## SnAuMg<sub>6</sub> (P4/mmm)
r2SCAN meta-GGA results
hyperbolic spectral bandwidth Δ(ħω): 0.00 eV
average interband contribution to Im(ε) in the 800–2500 nm range: 41

## YLa<sub>2</sub>CaSe<sub>4</sub> (P2/m)
r2SCAN+rVV10 results
hyperbolic spectral bandwidth Δ(ħω): 0.00 eV
average interband contribution to Im(ε) in the 800–2500 nm range: 7.5

## FrPdTe (C2/m)
r2SCAN+rVV10 results
hyperbolic spectral bandwidth Δ(ħω): 1.48 eV
average interband contribution to Im(ε) in the 800–2500 nm range: 1.8

## Ca2In5Ga (I4/mmm)
r2SCAN meta-GGA results
hyperbolic spectral bandwidth Δ(ħω): 0.00 eV
average interband contribution to Im(ε) in the 800–2500 nm range: 48

## Zn<sub>5</sub>AuCa<sub>2</sub> (Cmcm)
r2SCAN meta-GGA results
hyperbolic spectral bandwidth Δ(ħω): 0.00 eV
average interband contribution to Im(ε) in the 800–2500 nm range: 54

## Pt<sub>6</sub>Ca<sub>3</sub>SiB<sub>2</sub> (R-3m)
r2SCAN meta-GGA results
hyperbolic spectral bandwidth Δ(ħω): 0.00 eV
average interband contribution to Im(ε) in the 800–2500 nm range: 36

## Ni<sub>4</sub>MgCa<sub>2</sub>Sb<sub>3</sub> (P-4m2)
r2SCAN meta-GGA results
hyperbolic spectral bandwidth Δ(ħω): 0.00 eV
average interband contribution to Im(ε) in the 800–2500 nm range: 24

## Al<sub>2</sub>Zn<sub>3</sub>Ag (Pmc2<sub>1</sub>)
r2SCAN meta-GGA results
hyperbolic spectral bandwidth Δ(ħω): 0.00 eV
average interband contribution to Im(ε) in the 800–2500 nm range: 75

## ZrYLa<sub>2</sub>P<sub>4</sub> (P2/m)
r2SCAN meta-GGA results
hyperbolic spectral bandwidth Δ(ħω): 0.00 eV
average interband contribution to Im(ε) in the 800–2500 nm range: 2.6

## DyPd₂Ge₂ (I4/mmm)
r2SCAN meta-GGA results
hyperbolic spectral bandwidth Δ(ħω): 0.00 eV
average interband contribution to Im(ε) in the 800–2500 nm range: 25

## AlCa<sub>3</sub>Li<sub>2</sub> (P-3m1)
r2SCAN meta-GGA results
hyperbolic spectral bandwidth Δ(ħω): 0.00 eV
average interband contribution to Im(ε) in the 800–2500 nm range: 28

## Au<sub>2</sub>AgMg<sub>5</sub> (Pbam)
r2SCAN meta-GGA results
hyperbolic spectral bandwidth Δ(ħω): 0.00 eV
average interband contribution to Im(ε) in the 800–2500 nm range: 56

## ZnLa<sub>2</sub> (C2/m)
r2SCAN meta-GGA results
hyperbolic spectral bandwidth Δ(ħω): 0.00 eV
average interband contribution to Im(ε) in the 800–2500 nm range: 60

## Bi<sub>4</sub>In<sub>3</sub>Mg<sub>2</sub> (C2/m)
r2SCAN+rVV10 results
hyperbolic spectral bandwidth Δ(ħω): 0.00 eV
average interband contribution to Im(ε) in the 800–2500 nm range: 51

## MgIn5Ga2 (I4/mmm)
r2SCAN meta-GGA results
hyperbolic spectral bandwidth Δ(ħω): 0.00 eV
average interband contribution to Im(ε) in the 800–2500 nm range: 67

## Zn<sub>3</sub>Cu<sub>2</sub>Sc<sub>3</sub> (P-62m)
r2SCAN meta-GGA results
hyperbolic spectral bandwidth Δ(ħω): 0.00 eV
average interband contribution to Im(ε) in the 800–2500 nm range: 36

## Ga<sub>2</sub>PtMg<sub>6</sub> (P-62m)
r2SCAN meta-GGA results
hyperbolic spectral bandwidth Δ(ħω): 0.00 eV
average interband contribution to Im(ε) in the 800–2500 nm range: 59

## Sn<sub>2</sub>LaSb (P4/mmm)
r2SCAN+rVV10 results
hyperbolic spectral bandwidth Δ(ħω): 0.00 eV
average interband contribution to Im(ε) in the 800–2500 nm range: 36

## Ni<sub>3</sub>Y<sub>2</sub> (Cmce)
r2SCAN meta-GGA results
hyperbolic spectral bandwidth Δ(ħω): 0.00 eV
average interband contribution to Im(ε) in the 800–2500 nm range: 42

## Al<sub>9</sub>Mg<sub>2</sub>Ca (R-3m)
r2SCAN meta-GGA results
hyperbolic spectral bandwidth Δ(ħω): 0.00 eV
average interband contribution to Im(ε) in the 800–2500 nm range: 78

## Ag<sub>3</sub>Mg<sub>9</sub>Y (C2/m)
r2SCAN meta-GGA results
hyperbolic spectral bandwidth Δ(ħω): 0.00 eV
average interband contribution to Im(ε) in the 800–2500 nm range: 43

## La4RhPtAu2 (P2/m)
r2SCAN meta-GGA results
hyperbolic spectral bandwidth Δ(ħω): 0.00 eV
average interband contribution to Im(ε) in the 800–2500 nm range: 29

## In<sub>4</sub>RuY (Pmma)
r2SCAN meta-GGA results
hyperbolic spectral bandwidth Δ(ħω): 0.00 eV
average interband contribution to Im(ε) in the 800–2500 nm range: 27

## Sn<sub>6</sub>Mg<sub>6</sub>La (Immm)
r2SCAN meta-GGA results
hyperbolic spectral bandwidth Δ(ħω): 0.00 eV
average interband contribution to Im(ε) in the 800–2500 nm range: 45

## PtRh<sub>2</sub>Mg<sub>3</sub>Y<sub>3</sub> (P-62m)
r2SCAN meta-GGA results
hyperbolic spectral bandwidth Δ(ħω): 0.00 eV
average interband contribution to Im(ε) in the 800–2500 nm range: 43

## In<sub>2</sub>Au<sub>2</sub>Mg<sub>5</sub> (Cmce)
r2SCAN meta-GGA results
hyperbolic spectral bandwidth Δ(ħω): 0.00 eV
average interband contribution to Im(ε) in the 800–2500 nm range: 59

## Zn<sub>3</sub>Ni<sub>4</sub>Mn (R-3m)
r2SCAN meta-GGA results
hyperbolic spectral bandwidth Δ(ħω): 0.00 eV
average interband contribution to Im(ε) in the 800–2500 nm range: 21

## IrRh<sub>5</sub>Hf<sub>6</sub> (Immm)
r2SCAN meta-GGA results
hyperbolic spectral bandwidth Δ(ħω): 0.00 eV
average interband contribution to Im(ε) in the 800–2500 nm range: 29

## Ga<sub>3</sub>InSr (Cmcm)
r2SCAN meta-GGA results
hyperbolic spectral bandwidth Δ(ħω): 0.00 eV
average interband contribution to Im(ε) in the 800–2500 nm range: 29

## La4AgAu3 (Pmm2)
r2SCAN meta-GGA results
hyperbolic spectral bandwidth Δ(ħω): 0.00 eV
average interband contribution to Im(ε) in the 800–2500 nm range: 38

## InNb<sub>4</sub>C<sub>2</sub>S (P-6m2)
r2SCAN meta-GGA results
hyperbolic spectral bandwidth Δ(ħω): 0.00 eV
average interband contribution to Im(ε) in the 800–2500 nm range: 45

## Mo<sub>2</sub>Nb<sub>3</sub>Hf (P4/mmm)
r2SCAN meta-GGA results
hyperbolic spectral bandwidth Δ(ħω): 0.00 eV
average interband contribution to Im(ε) in the 800–2500 nm range: 49